According to rev-vdW-DF2, an ordered monolayer of the phosphonic acid C6H2F5O3P (R-PO(OH)2 → RPO3H* + H*, R = pentafluorophenyl, H* on a surface anion) on pristine (001) facet of monoclinic-phase HfO2 (remark: not checked against measurements; the surface may rebuild to a lower form; a small difference, which magnifies errors; at one density or more, protons moved, so the layer isn't quite the equation's product; at one density or more, includes a rearrangement of the surface) has a ΔE per added molecule (2.53 → 3.79 molecules/nm², ΔE < 0 favorable) of -2.5 eV.
According to r2SCAN+rVV10, CF2 adsorbed on OH-terminated Si(111), with one OH on each top Si atom (coverage 0.87 per nm², intact) (remark: not checked against measurements; an idealized termination; at best metastable, as a reacted form is lower in r2SCAN+rVV10) has an adsorption energy (negative if bound) of -0.46 eV.
At the PBEsol level, the bcc-Mo Σ11[1-10](332) STGB with Mn impurities (substituting for Mo, 1.07 solute atoms per nm²) (remark: the functionals differ on the solute's moment) shows a local magnetic moment on the Mn solute of 0.37 μ_B.
At the PBEsol level, polar Pca2₁ ZrO2 with cation-site fractions of 3.12% Ba and 6.25% Nb (stress-free, one quasi-random Zr29Nb2BaO64 cell, uniform polarization reversal with oxygen crossing the cation planes, through Pbcm) (remark: not checked against measurements) shows a polarization switching barrier of 114.8 meV per formula unit, an end-point energy difference of the switching path (final minus initial) at fixed dopant arrangement of -0.7 meV per formula unit and a c-axis spontaneous polarization, half the polarization change on switching of 65.9 μC/cm2.
According to RPBE ΔSCF on r2SCAN+rVV10 geometries, an F atom (bonded to Ir of the surface; one of 2 alike) of reacted SF4 (split into F2OS (with O from the slab, on Ir) and 2 × F (on Ir)) on Ir(111), with a quarter layer of O in fcc hollows (2×2) (coverage 0.98 per nm²) (remark: not checked against measurements; other products may be lower) has a ΔE_B(F 1s) + Φ(adsorbate-free surface), relative to the average over 4 F bonded to S in gaseous SF4 of -6.29 eV.
At the r2SCAN level, an O atom (bonded to 3 Ga; 3.04 Å from the defect) at interstitial H (charge -1; as H on metal; nearest metals Ga at 1.6 Å, Ga at 1.8 Å, Ga at 2.8 Å, Ga at 2.8 Å and Ga at 3.0 Å) in Ga2O3 (amorphous) (remark: such values missed their lab check; a learned potential made the glass; usually not the lowest form at this charge; includes a lasting rearrangement of the glass) shows a C_Q(¹⁷O) of 4.91 MHz and a η (EFG) of 0.46.
According to r2SCAN, an O atom (bonded to 1 In and 2 Ga; 2.49 Å from the defect) at interstitial H (charge -1; as a hydroxyl; nearest metals Ga at 2.5 Å, Ga at 2.6 Å, In at 2.7 Å, In at 3.2 Å and Ga at 3.2 Å) in amorphous In-Ga oxide (In:Ga = 1:2) (remark: such values missed their lab check; a learned potential made the glass; metals trap two of the electrons, and in HSE06 such forms are almost never as stable as charge +1) has a C_Q(¹⁷O) of 5.08 MHz and a η (EFG) of 0.34.
At the LC-ωPBE-D3(BJ)/SMD//B3LYP-D4 level, the aqueous cleavage of the Si-O bond of Si(OH)2F-OSi(OH)3 (a cluster model of SiO2) by H3PO4 (no further explicit waters, etchant at 1 mol/L, associative path) (remark: this method missed its lab check) shows a free energy of activation ΔG_act (25 °C, max. rise from reactants or any prior minimum) of 56.9 kJ mol⁻¹ and a log10 of the Eyring rate constant per bond (s⁻¹) at 25 °C and 1 M etchant of 2.8.